Computed values

[rev-vdW-DF2] *Ir(C2H4) → *Ir + *C2H4 on Ir(211) (remark: this method puts whole depositions too far uphill): reaction energy (each species adsorbed separately) = 0.06 eV
[optB88-vdW//rev-vdW-DF2] dissociation step *CHCHC → *CHC + *CH on O/Rh(111) with 7.9 O atoms per nm² already on the surface, 1.01 nm² cell (remark: not checked against measurements; the layer rearranges into a higher form than its reference, and a lower one may exist; the search may have missed a lower arrangement of the layer): reaction energy (each species adsorbed separately) = 0.49 eV
[optB88-vdW//rev-vdW-DF2] the reaction MoO2(C2H5)Br* + H* → MoO2Br* + C2H6* on Mo(110) (remark: this method puts whole depositions too far uphill): reaction energy (each species adsorbed separately) = 0.37 eV
[r²SCAN+rVV10] otherwise chlorine-terminated Si(001)-2×1 surface, reaction CH3* + H* → CH4(g) (recombinative desorption) at the two atoms of one dimer (Si-CH3 and Ge-H), 2.36 nm² cell (remark: not checked against measurements; other bonds change too; the surface rearranged as it relaxed): reaction energy (to the separated products) = 1.70 eV, reaction energy (to the adsorbed products, before desorption) = 1.48 eV, desorption energy of the gaseous product = 0.22 eV
[RPBE//rev-vdW-DF2] the reaction cyclo[CH(SiH3)CHCHCHCH]* → (Cp)* + SiH3* on Si-terminated CoSi2(111) (remark: not checked against measurements): reaction energy (each species adsorbed separately) = -0.60 eV
[RPBE//rev-vdW-DF2] the reaction CH3NH* → CH3* + NH* on N/Ti-terminated TiN(100) (remark: not checked against measurements): reaction energy (each species adsorbed separately) = 0.52 eV
[PBE0-D3(BJ) on r²SCAN+rVV10 geometries] amorphous Si4O5N2, reaction Si-O + HF → Si-F + H-O of one molecule with one Si-O bond, lowest found in a search over such bonds (remark: the same calculation in r2SCAN+rVV10 missed its lab check on reaction energies; a learned potential made the glass; the attacked bond doesn't fully break): reaction energy (from the free gas and the empty glass, negative if favourable) = -1.49 eV
[rev-vdW-DF2] elementary step CH3Cl* → CH3* + Cl* at the Al/Sc-terminated (111) surface of Al3Sc (remark: not checked against measurements): reaction energy (each species adsorbed separately) = -1.70 eV
[rev-vdW-DF2] the reaction H2O* → OH* + H* on Si-terminated IrSi(011) (axes b < a < c) (remark: not checked against measurements): reaction energy (each species adsorbed separately) = -0.89 eV
[optB88-vdW//rev-vdW-DF2] *SiH3Cl → *SiH3 + *Cl on TaSi2(10-12) (Si-terminated) (remark: not checked against measurements): reaction energy (each species adsorbed separately) = -0.60 eV
[r²SCAN+rVV10//rev-vdW-DF2] CH3C(O)2CHC(CH3)O* → acac* + O* on the Co(0001) surface, acac: acetylacetonate (remark: not checked against measurements): reaction energy (each species adsorbed separately) = -0.34 eV
[rev-vdW-DF2//r²SCAN+rVV10] otherwise H-covered Si(001)-2×1 with unrebonded SB steps, reaction Br* + H* → HBr(g) (recombinative desorption) at two neighbouring atoms of a step's edge (Si-Br and Si-H), 4.73 nm² cell (remark: not checked against measurements; its electronic state is in doubt): reaction energy (to the separated products) = 3.10 eV
[r²SCAN+rVV10//rev-vdW-DF2] the reaction Ti(C6H6)2* → Ti(C6H6)* + C6H6* on Si-terminated TiSi(210) (axes b < c < a) (remark: this method puts whole depositions too far uphill): reaction energy (each species adsorbed separately) = -0.77 eV
[rev-vdW-DF2//r²SCAN+rVV10] dried amorphous SiO2, with strained, exposed Si and 1.4 free OH per nm², reaction O-H* + B2H6 → O-B2H5* + H2, 1.45 nm² cell (remark: not checked against measurements; one patch of a glass that a learned potential made; other bonds change too; the gaseous product is hardly bound there; the slab has a lower form): reaction energy (from the separated reactants to the adsorbed products) = 0.04 eV
[r²SCAN+rVV10//rev-vdW-DF2] OCHNCHO(ads) → CHNCHO(ads) + O(ads) on the Cu(111) surface (remark: not checked against measurements): reaction energy (each species adsorbed separately) = 1.69 eV
[r²SCAN+rVV10] clean Ru(0001) surface, reaction C4H7O2* → C4H7O* + O* at a full inhibitor layer of butanoic acid (bound by nPrCOOH → C4H7O2* + ½ H2; 6.3 per nm²), 1.57 nm² cell (remark: this method missed its lab check on layers' densities and losses; the products may lie far above their lowest places): reaction energy (to the adsorbed products) = 1.13 eV
[optB88-vdW//rev-vdW-DF2] the reaction BO* → B* + O* on Si-terminated NbSi2(10-12) (remark: not checked against measurements; the surface itself rearranges): reaction energy (each species adsorbed separately) = -0.78 eV
[RPBE//rev-vdW-DF2] surface dissociation step CH(ad) → C(ad) + H(ad) on IrAl(110), Al/Ir termination (remark: not checked against measurements): reaction energy (each species adsorbed separately) = 0.60 eV
[rev-vdW-DF2//r²SCAN+rVV10] pseudomorphic Si0.75Ge0.25(001)-2×1 on the Si lattice (−1.0% strain), with co-adsorbed H on sites surrounding the reaction site, reaction Cl* + H* → HCl(g) (recombinative desorption) at neighbouring atoms of two dimers in one row (Si-Cl and Si-H), 2.36 nm² cell (remark: not checked against measurements; one random arrangement of the alloy): reaction energy (to the separated products) = 3.13 eV
[rev-vdW-DF2] the reaction Al(CH3)Cl* → Al(CH3)* + Cl* on Al/Co-terminated CoAl(110) (remark: this method puts whole depositions too far uphill): reaction energy (each species adsorbed separately) = -0.30 eV
[rev-vdW-DF2] reaction Ta(N(CH3)2)2(NH3)* → Ta(N(CH3)2)2* + NH3* on N-terminated ε-TaN(10-11) (remark: this method puts whole depositions too far uphill): reaction energy (each species adsorbed separately) = -0.50 eV
[HSE06-D3(BJ)//r²SCAN+rVV10 with a CCSD(T) cluster correction] amorphous Si3N4 functionalized with NH2 (4.3/nm²) and NH (4.3/nm²), etch step (*N)3Si(NH2) + HF(g) + H2O(g) → (*N)2SiF(NH2) + *NH + H2O(g) (HF breaking the Si-N back bond, with H2O as the proton's relay), at the Si that starts bonded to N at 1.72, N at 1.75, N at 1.77 and N at 1.77 Å, whose 1.77 Å bond breaks, 1.16 nm² cell (remark: not checked against measurements; its edge-sharing tetrahedra may be unusually reactive; one patch of a glass that a learned potential made; one site of one small amorphous model; the surface is metastable, as it has a lower form): reaction energy (from the separated reactants to the separated products) = -1.10 eV, reaction energy (from the separated reactants to the adsorbed products, before desorption) = -1.49 eV, desorption energy of the gaseous product = 0.40 eV
[optB88-vdW//r²SCAN+rVV10] Cu2O(100) slab with 5.6 bridge-bonded OH per nm² (native Cu oxide model), reaction O-H* + HfCpCl3 → O-HfCl3* + CpH (HfCpCl3 = trichloro(cyclopentadienyl)hafnium), 1.43 nm² cell (remark: not checked against measurements): reaction energy (from the separated reactants to the adsorbed products) = -1.03 eV, reaction energy (from the separated reactants to the separated products) = -0.79 eV, desorption energy of the gaseous product = 0.24 eV
[PBE0-D3(BJ) on r²SCAN+rVV10 geometries] amorphous hydrogenated silicon carbonitride (a-SiCN:H) containing 39 at.% hydrogen (Si36N22C28H54 model), reaction Si-H + HF → Si-F + H2 of one molecule with one Si-H bond, at one 1.49 Å bond picked for a low transition state, with the attacked Si bonded to 1 H, 2 N and 1 C, and the leaving H to 1 Si (remark: the same calculation in r2SCAN+rVV10 missed its lab check on reaction energies; the glass is a bond-switching model): reaction energy (from the free gas and the empty glass, with the by-product removed to the gas, negative if favourable) = -1.42 eV
[RPBE//rev-vdW-DF2] dissociation of adsorbed SiBrN(CH3)2 into SiN(CH3)2* and Br* on Si-terminated t-MoSi2(112) (tetragonal) (remark: not checked against measurements): reaction energy (each species adsorbed separately) = -0.21 eV
[optB88-vdW//r²SCAN+rVV10] a-Al2O3 with an OH site density of 7.2 sites/nm², reaction C11H19O2* + H* → Hthd at a full inhibitor layer of 2,2,6,6-tetramethyl-3,5-heptanedione (enol) (bound by Hthd + OH* → C11H19O2* + H2O; 1.8 per nm²), 1.11 nm² cell (remark: r2SCAN+rVV10 missed its lab check on layers' densities and losses; one patch of a glass that a learned potential made; the slab has a lower form): reaction energy (to the adsorbed products) = 1.31 eV, reaction energy (to the separated products) = 3.20 eV, desorption energy of the gaseous product = 1.90 eV
[RPBE//rev-vdW-DF2] dissociation of adsorbed SiH2SiH2 into 2 adsorbed SiH2 on the Si-terminated tetragonal WSi2(112) surface (remark: not checked against measurements): reaction energy (each species adsorbed separately) = 0.09 eV
[rev-vdW-DF2//r²SCAN+rVV10] amorphous HfO2 with 6.7 OH per nm², reaction SiMe3(OMe) → SiMe3* + OMe* (with further changes of bonds; SiMe3(OMe) = methoxytrimethylsilane), 1.19 nm² cell (remark: not checked against measurements; one patch of a glass that a learned potential made; other bonds change too): reaction energy (from the separated reactants to the adsorbed products) = -1.30 eV
[r²SCAN on r²SCAN+rVV10 geometries] borosilicate glass with four B to 15 Si (modelled as Si30B8O72), reaction B-O + HF → B-F + H-O of one molecule with one B-O bond, at one 1.37 Å bond picked for a low transition state, with the attacked B bonded to 3 O, and the leaving O to 1 B and 1 Si at an angle of 125° to the bond (remark: the same calculation in r2SCAN+rVV10 missed its lab check on reaction energies; the glass is a bond-switching model; the attacked bond doesn't fully break): reaction energy (from the free gas and the empty glass, negative if favourable) = -0.34 eV
[optB88-vdW//rev-vdW-DF2] C2H2(ads) → CHC(ads) + H(ads) on the W(110) surface (remark: not checked against measurements): reaction energy (each species adsorbed separately) = 0.02 eV
[r²SCAN+rVV10//rev-vdW-DF2] surface step SiH3OC(CH3)(CHC(CH3)(O))* → SiH2OC(CH3)(CHC(CH3)(O))* + H* on the Si-terminated NiSi2(111) surface (remark: not checked against measurements; a lower, chelated state may have been missed): reaction energy (each species adsorbed separately) = -0.82 eV
[rev-vdW-DF2//r²SCAN+rVV10] clean Ge(001)-(2×1) surface, reaction 2 P (top layer) → P2(g) + a dimer vacancy (desorption of a group V dimer) at the two atoms of one dimer (bare P and bare P), 2.56 nm² cell (remark: not checked against measurements): reaction energy (to the separated products) = 3.42 eV